Computed values

Cs4CdHgTe4 (I222) | MACE-MPA-0+D3(BJ) (machine-learned potential) | incompressibility: 17 GPa
Co2NiAg (I4/mmm) | EAM (force field) | incompressibility: 147 GPa
MgTl2SiTe4 (I-42m) | HSE06 | incompressibility: 21 GPa
Ba2PdSe (R-3m) | SevenNet-l3i5 (machine-learned potential) | incompressibility: 28 GPa
Ag3Cu (R-3m) | MACE-MPA-0 (machine-learned potential) | incompressibility: 90 GPa
Sc6MoAs2 (P-62m) | PBEsol | incompressibility: 85 GPa
Mn3Fe4 (Fmm2) | MEAM (force field) | incompressibility: 158 GPa
MoCr4 (I4/m) | MACE-MPA-0 (machine-learned potential) | incompressibility: 249 GPa